Ni3AgC (Pm-3m)
functional: r²SCAN
density of states within about 0.4 eV of the Fermi energy: 0.722 states/eV per atom
spin polarization near the Fermi level: -8.08 %
maximum local spin moment: 0.295 Bohr magnetons

alpha-NiS (10-10) surface, thickness t = 11.8 Å
functional: GGA-PBEsol
WF: 5.4 eV

Heusler TiFe2Ga
functional: LDA
net spin moment: 0.2 μB per atom

PbMn2I6 (C2/m), 2D sheet, 1 monolayer
functional: LDA
net spin moment: 1.1 μB per atom

Ta7NbPb (Imm2)
functional: GGA-PBEsol
theoretical Eg: 0.0 eV

La2YRhPd2Sn3, (010)-oriented slab, ~13 Å thick ({10-10} of the parent hexagonal lattice), outermost La replaced by Lu
functional: GGA-PBEsol
avg. NN distance rNN: 2.782 angstrom
out-of-plane distance between the outermost atoms: 11.03 angstrom
distance from a substituted site to the nearest host atom in the film: 2.678 angstrom

ZrTa2NbN4 (110) surface (P4mm), thickness t = 8.8 Å
functional: GGA-PBEsol
density of states within about 0.2 eV of the Fermi energy: 0.409 states/eV per atom

ordered CoGe0.625Si0.375 (R3)
functional: r2SCAN+rVV10
density of states within about 0.4 eV of the Fermi energy: 0.510 states/eV per atom

Ta3Ru4Al (110) surface (P4/mmm), thickness t = 6.5 Å
functional: r²SCAN
avg. NN distance rNN: 2.621 angstrom
slab thickness between the outermost nuclei: 4.558 angstrom
shortest interatomic distance: 2.559 angstrom

RhPt8Pd2 (C2/m), (001) surface, 17.8 Å film
functional: r²SCAN
density of states within about 0.2 eV of the Fermi energy: 1.717 states/eV per atom

TiMnRuSn (110) surface (F-43m), thickness t = 4.3 Å
functional: LDA
density of states within about 0.2 eV of the Fermi energy: 1.036 states/eV per atom
spin polarization near the Fermi level: -55.01 %
maximum local spin moment: 2.564 Bohr magnetons

Ti3Te2 (I4/mmm)
functional: LDA
density of states within about 0.4 eV of the Fermi energy: 0.885 states/eV per atom